[DFT (LDA)] CdGa₄P₄S (R3m, rhombohedral): electron effective mass m* = 0.09 mₑ
[DFT (r2SCAN)] Mg₂ZnN₂ (C2/m, monoclinic): electron effective mass m* = 0.21 mₑ
[vdW-DF3-opt2] K3Ag3BiP (R3m) (remark: doubtful): electron effective mass m* = 0.26 mₑ
[AM05] HfZr₂S₆ (C2/m, monoclinic): electron effective mass m* = 0.57 mₑ
[DFT (PBEsol)] chalcopyrite ZnSiSb₂: electron effective mass m* = 0.15 mₑ
[DFT (PBEsol)] Cs2NaScH6 (Fm-3m): electron effective mass m* = 0.83 mₑ
[HISS] GeSn₄SeTe₄ (I4mm, tetragonal): electron effective mass m* = 0.18 mₑ
[mTASK] GaAl₂B₂P₅ (R3m, rhombohedral) (remark: doubtful): electron effective mass m* = 0.38 mₑ